First-principles data

| Formula | Space group | System | Functional | Remark | Result |
|---|---|---|---|---|---|
| cubic NpAl<sub>3</sub> | Pm-3m | neutral V<sub>Al</sub> defect, 32-atom cell, Al-rich | vdW-DF2 | doubtful: it includes the strain energy of another functional's geometry | formation enthalpy 1.90 eV |
| (11-20)-oriented hexagonal GdCd<sub>2</sub> surface | P6/mmm | 7.4 Å film | DFT (r2SCAN) | - | work function φ 3.98 eV |
| rhombohedral AgCu<sub>8</sub>Se<sub>6</sub> | R-3 | neutral Cu<sub>i</sub> defect, 30-atom cell | DFT (r2SCAN) | - | density of states within about 0.4 eV of the Fermi energy 0.486 states/eV per atom |
| tetragonal Nb<sub>2</sub>TiGe<sub>2</sub> | P4/mbm | - | DFT (r2SCAN) | - | atomic volume 16.4 Å^3/atom |
| (1 1 0)-oriented orthorhombic B<sub>2</sub>NP surface | Pmc2<sub>1</sub> | 10.0 Å film | hybrid DFT (HSE06) | - | IP 5.65 eV |
| 4H-germanium | - | S<sub>Ge</sub> defect (site 1 of 2), 1 in 32 | r2SCAN+rVV10 | doubtful | ΔE<sub>sub</sub> 0.95 eV |
| trigonal CsYMnBr<sub>6</sub> | P312 | - | DFT-PBEsol | without LO-TO splitting | highest-frequency Γ mode without LO–TO splitting 213 cm^-1 |
| (10-10)-oriented hexagonal Hf<sub>6</sub>Sb<sub>2</sub>As surface | P-62m | 19.4 Å film | hybrid DFT (HSE06) | - | calculated band-gap energy 0.00 eV |
| rhombohedral Sc<sub>4</sub>Zn<sub>3</sub>Si | R-3m | - | DFT-PBEsol | - | frequency of the lowest Γ-point optical mode (negative values denote imaginary frequencies) 94.68 cm^-1 |
| BaP2RhTi | I-4m2, No. 119 | Ti_Rh^0 defect, 25-atom supercell, elemental reference states | vdW-DF-C09 | doubtful: it includes the strain energy of another functional's geometry | formation enthalpy -0.02 eV |
| ZrCo4Ge6 | I-42m | - | r2SCAN+rVV10 | - | formation energy per atom -0.22 eV/atom |
| rhombohedral NiCr<sub>2</sub>TiO<sub>6</sub> | R3 | neutral V<sub>O</sub> defect (site 1 of 2), 40-atom cell | DFT-PBEsol | - | total magnetization of the cell 16 Bohr magnetons; largest local spin magnetic moment μ<sub>spin</sub> 2.483 Bohr magnetons |